DFT results

RuIr3 (P-6m2) by r2SCAN meta-GGA -> N(E) within ~0.2 eV of E_F 1.011 states/eV per atom, avg. Fermi velocity v_F 5.181 10⁵ m/s
TaTi3C2N2 (P4/mmm) by DFT-LDA -> N(E) within ~0.2 eV of E_F 0.359 states/eV per atom